Crystal  Symmetry  Theory  Remark  Result  lab value
NiO6Sr2Te  Fm-3m  r2SCAN+U  -  maximum on-site magnetic moment 1.70 μB; magnetization 0.00 T; min(E_non-FM) − E_FM -31.8 meV per magnetic atom  -
C2FGd4N  R3m  r²SCAN  the magnetic order is undecided  maximum on-site magnetic moment 6.96 μB; magnetization 2.33 T; magnitude of the spin polarisation of the Fermi-level density of states 100 %; min(E_non-FM) − E_FM 0.1 meV per magnetic atom  -
Mn3CAs  P-4m2  r²SCAN  -  maximum on-site magnetic moment 3.31 μB; magnetization 0.00 T; magnitude of the spin polarisation of the Fermi-level density of states 0.0 %; min(E_non-FM) − E_FM -177 meV per magnetic atom  -
AgGdH6Ir  F-43m  r²SCAN  the magnetic order is undecided  maximum on-site magnetic moment 6.88 μB; magnetization 0.00 T; magnitude of the spin polarisation of the Fermi-level density of states 0.0 %; min(E_non-FM) − E_FM -2 meV per magnetic atom  -
NiTaV  Cmcm  r²SCAN  the magnetic order is undecided  maximum on-site magnetic moment 0.78 μB; magnetization 0.32 T; magnitude of the spin polarisation of the Fermi-level density of states 7 %; min(E_non-FM) − E_FM 2 meV per magnetic atom  -
Al3FeO8Zn2  R-3m  r2SCAN+U  -  maximum on-site magnetic moment 4.00 μB; magnetization 0.00 T; min(E_non-FM) − E_FM -14 meV per magnetic atom  -
ClCo2Te2Tl2  Cmmm  r2SCAN+rVV10  -  maximum on-site magnetic moment 1.93 μB; magnetization 0.00 T; min(E_non-FM) − E_FM -29 meV per magnetic atom  -
BaO3V  P4mm  r2SCAN+U  -  maximum on-site magnetic moment 0.72 μB; magnetization 0.00 T; min(E_non-FM) − E_FM -48.3 meV per magnetic atom  -
Mn3Pt2Sn2  I-42d  r²SCAN  -  maximum on-site magnetic moment 4.15 μB; magnetization 1.21 T; magnitude of the spin polarisation of the Fermi-level density of states 90 %; min(E_non-FM) − E_FM 31 meV per magnetic atom  -
AsPtU  P63/mmc  r²SCAN  the magnetic order is undecided  maximum on-site magnetic moment 2.57 μB; magnetization 0.00 T; magnitude of the spin polarisation of the Fermi-level density of states 0.0 %; min(E_non-FM) − E_FM -1 meV per magnetic atom  -
Co5CsS4  C2/m  r²SCAN  -  maximum on-site magnetic moment 2.08 μB; magnetization 0.22 T; magnitude of the spin polarisation of the Fermi-level density of states 27 %; min(E_non-FM) − E_FM -36 meV per magnetic atom  -
CuFe2Li6O10  P-1  r2SCAN+U  -  maximum on-site magnetic moment 1.96 μB; magnetization 0.27 T; min(E_non-FM) − E_FM 1 meV per magnetic atom  -
KCrO(SO4)  C2/c  r2SCAN+U  the magnetic order is undecided  maximum on-site magnetic moment 2.39 μB; magnetization 0.00 T; min(E_non-FM) − E_FM -1 meV per magnetic atom  -
MnPdSb  P4/nmm  r²SCAN  -  maximum on-site magnetic moment 4.19 μB; magnetization 0.85 T; magnitude of the spin polarisation of the Fermi-level density of states 30 %; min(E_non-FM) − E_FM 51.3 meV per magnetic atom  MnPdSb (C1b, F-43m): saturation moment per atom = 1.32 μB; MnPdSb (half-Heusler, F-43m): ordered moment = 3.95 μB (for Mn, spin moment only, XMCD sum rules)
ordered W0.5Mo0.5Cl3  P312  r2SCAN+U+rVV10  -  maximum on-site magnetic moment 2.12 μB; magnetization 0.00 T; min(E_non-FM) − E_FM -31 meV per magnetic atom  -
AgBa2O6W  I4/m  r²SCAN  -  maximum on-site magnetic moment 0.41 μB; magnetization 0.00 T; min(E_non-FM) − E_FM -8 meV per magnetic atom  -
Co4MgTh  F-43m  r²SCAN  -  maximum on-site magnetic moment 1.39 μB; magnetization 0.57 T; magnitude of the spin polarisation of the Fermi-level density of states 77 %; min(E_non-FM) − E_FM 9.7 meV per magnetic atom  -
Ca7FeTe8  P3m1  r²SCAN  -  maximum on-site magnetic moment 3.26 μB; magnetization 0.00 T; min(E_non-FM) − E_FM -34 meV per magnetic atom  -
Na2MnO3  C2/m  PBE  -  maximum on-site magnetic moment 2.43 μB; magnetization 0.00 T; min(E_non-FM) − E_FM -46 meV per magnetic atom  -
BeCs2CuF6  P21/m  r²SCAN  -  maximum on-site magnetic moment 0.78 μB; magnetization 0.00 T; min(E_non-FM) − E_FM -1 meV per magnetic atom  -
Cr3Li5O8  F222  r2SCAN+U  -  maximum on-site magnetic moment 2.11 μB; magnetization 0.61 T; magnitude of the spin polarisation of the Fermi-level density of states 100 %  -
Fe2H4O9Si2  P1  r2SCAN+U+rVV10  -  maximum on-site magnetic moment 4.03 μB; magnetization 0.00 T; min(E_non-FM) − E_FM -5 meV per magnetic atom  -
Cl7Na3U  P63mc  r2SCAN+rVV10  the magnetic order is undecided  maximum on-site magnetic moment 1.86 μB; magnetization 0.09 T  -
CrFe3O6  Pc  HSE06  -  maximum on-site magnetic moment 3.93 μB; magnetization 0.00 T; min(E_non-FM) − E_FM -187 meV per magnetic atom  -